Computed values

formula, space group, method, lowest zone-center optical phonon frequency (negative if imaginary) [cm-1]
rhombohedral Zr2Co3Al, "R-3m, no. 166", PET-OMat-S (machine-learned potential), 94.08